Calculated properties

KIn₂NpI₆ in #146 | r2SCAN+rVV10 | magnetization: 0.10 T
Be₃Mn₄Ge₃O₁₂Se in #218 | r2SCAN+U | average Bader charge of Be: 1.77 e | average Bader charge of Mn: 1.45 e | average Bader charge of Ge: 2.48 e | average Bader charge of O: -1.44 e | average Bader charge of Se: -1.21 e
Bi₂W₃O₁₀(TeO₃)₂ in #15 | r2SCAN+SOC | valence-band spin splitting: 0.00 meV | spin-splitting coefficient α_VB: 0.00 eV Å | conduction band spin-splitting energy: 0.00 meV | CB spin-splitting coefficient α: 0.00 eV Å
BaNi(PO₄)₂ in #12 | r2SCAN+U | Pugh ratio (K/G): 1.54 | longitudinal sound velocity: 5.93 km s⁻¹ | transverse elastic wave velocity v_t: 3.50 km s⁻¹ | average sound speed v_avg: 3.87 km s⁻¹ | Debye temperature: 495 K | minimum lattice thermal conductivity: 1.3 W/mK
C8H5BrN4 in P21/c | HSE06 hybrid DFT | calculated minimum vertical gap between the valence and conduction bands: 3.97 eV | calculated band gap with SOC: 3.97 eV
V₂CrPt₉ in #123 | r2SCAN meta-GGA | net magnetization: 0.5 μB/atom
vanadium(III) metaphosphate in #9 | HSE06 hybrid DFT | calculated bandgap: 3.4 eV
Zr₂As₂TeSe in #44 | r2SCAN meta-GGA | colour parameter L*: 72 | a*: 0.00 | CIE b*: 3 | CIELAB chroma: 3